First-principles data

compound & symmetry & functional & rms Fermi velocity [10⁵ m/s] & anisotropy ratio of the plasma frequency (max/min) \\
\hline
hexagonal Zr3AsSe3 & P6_3/m, hexagonal & DFT (r2SCAN) & 2.34 & 1.76 \\